Simulation summary

| crystal | symmetry | theory | remark | result |
|---|---|---|---|---|
| BiC3Ti4 | R-3m | MACE-MPA-0 (machine-learned potential) | doubtful: the cell is unstable against strain in DFT | bulk modulus 204 GPa |
| CF2N2Sr2 | P-3m1 | PBEsol | without LO-TO splitting | top optical phonon 2100 cm⁻¹ |